First-principles data

At the Meep, on r²SCAN level, CuGe3Si (R-3m) shows a wire-grid extinction ratio at 365 nm of 46.1 dB and a wire-grid transmittance at 365 nm of 60 %.
At the Meep, on r²SCAN with the gap of HSE06 level, Pd2Co3O9 (P-1) (gap: HSE06, wavelength: 365, period: 100, width: 30, height: 150) shows a wire-grid extinction ratio at 365 nm of 27.7 dB and a wire-grid transmittance at 365 nm of 66 %.
At the Meep, on r²SCAN+U with the gap of HSE06 level, Ag2CuO4 (P-1) shows a wire-grid extinction ratio at 365 nm of 19.6 dB and a wire-grid transmittance at 365 nm of 69 %.
According to Meep, on r²SCAN+rVV10, Ir3YB (Pm-3m) has a wire-grid extinction ratio at 365 nm of 33.1 dB and a wire-grid transmittance at 365 nm of 65 %.
According to Meep, on r²SCAN, Al3Cu2Mn2Cr3Si8 (P4/mmm) has a wire-grid extinction ratio at 365 nm of 50.2 dB and a wire-grid transmittance at 365 nm of 56 %.
At the Meep, on r²SCAN level, Sn2Sc6O (P-3m1) shows a wire-grid extinction ratio at 365 nm of 23.9 dB and a wire-grid transmittance at 365 nm of 66 %.
According to Meep, on r²SCAN, TiRe4N3 (P-6m2) (gap: HSE06, wavelength: 365, period: 100, width: 27, height: 150) has a wire-grid extinction ratio at 365 nm of 50.6 dB and a wire-grid transmittance at 365 nm of 66 %.
According to an index that was given by hand, NiWB (Pnma) (gap: HSE06, wavelength: 365, period: 100, width: 30, height: 150) (remark: with an index that was given by hand) has a wire-grid extinction ratio at 365 nm of 40.7 dB, a wire-grid transmittance at 365 nm of 63 %, a film's refractive index n at 365 nm of 3.35 and a film's extinction coefficient k at 365 nm of 2.69.
According to Meep, on r²SCAN+rVV10 with the gap of HSE06, 2H-MoSe2 (P63/mmc) has a wire-grid extinction ratio at 365 nm of 39.4 dB and a wire-grid transmittance at 365 nm of 62 %.
At the Meep, on r²SCAN with the gap of G0W0 from r²SCAN level, PtIr4OsTa3Y3Sb6 (Pmm2) (gap: G0W0, wavelength: 365, period: 100, width: 30, height: 150) shows a wire-grid extinction ratio at 365 nm of 47.6 dB and a wire-grid transmittance at 365 nm of 61 %.
At the Meep, on r²SCAN with the gap of HSE06 level, Cu2MgO4 (P2/c) shows a wire-grid extinction ratio at 365 nm of 8.2 dB and a wire-grid transmittance at 365 nm of 82 %.
According to Meep, on r²SCAN, W3TaSi8 (P4/mmm) has a wire-grid extinction ratio at 365 nm of 51.7 dB and a wire-grid transmittance at 365 nm of 56 %.
According to Meep, on r²SCAN with the gap of HSE06, Os4Ge3Si (R3) has a wire-grid extinction ratio at 365 nm of 47.5 dB and a wire-grid transmittance at 365 nm of 58 %.
According to Meep, on r²SCAN with the gap of G0W0 from r²SCAN, half-Heusler GaPtTa (gap: G0W0, wavelength: 365, period: 100, width: 30, height: 150) has a wire-grid extinction ratio at 365 nm of 38.5 dB and a wire-grid transmittance at 365 nm of 69 %.
At the Meep, on r²SCAN with the gap of HSE06 level, TmGeO (P-3m1) shows a wire-grid extinction ratio at 365 nm of 36.9 dB and a wire-grid transmittance at 365 nm of 59 %.
According to Meep, on r²SCAN with the gap of HSE06, Nb2MgO4 (Pnnm) has a wire-grid extinction ratio at 365 nm of 14.6 dB and a wire-grid transmittance at 365 nm of 76 %.